First-principles data

formula; symmetry; theory; E_f [eV per atom]
PbCaZr2O6; I-42m; LDA; -3.32